First-principles data

Crystal	System	Method	Remark	Energy of molecular adsorption, with negative values meaning bound [eV]
bare tungsten(110)	tetrakis(dimethylamido)hafnium adsorbed on a full inhibitor layer of (tert-butyl)(dimethylamino)dimethylsilane (bound by SiMe2(tBu)(NMe2) → SiC8H20N* + ½ H2; 2.0 per nm²), slab cell with a surface area of 1.48 nm²	rev-vdW-DF2//r²SCAN+rVV10	not checked against measurements	-0.63